Simulation summary

At the HISS level, a Se vacancy with added H near the interface of amorphous Al2O3 on monolayer WSe2 (1.6 Å into the monolayer WSe2 from interface 1) (remark: one site in one model; one charge is only metastable; includes a wider rearrangement of the stack; the same calculation in HSE06 missed its lab check) shows a transition level above valence band of monolayer WSe2 (-1/-2) of 1.95 eV.
According to TASK, a Se vacancy with added NH near the interface of amorphous HfO2 on monolayer WSe2 (1.6 Å into the monolayer WSe2 from interface 1) (remark: one site in one model; one charge is only metastable; the passivant doesn't stay bonded at the defect; the same calculation in HSE06 missed its lab check) has a transition level above valence band of monolayer WSe2 (+2/+1) of -0.17 eV, a transition level above valence band of monolayer WSe2 (+1/0) of -0.12 eV and a transition level above valence band of monolayer WSe2 (0/-2) of 1.64 eV.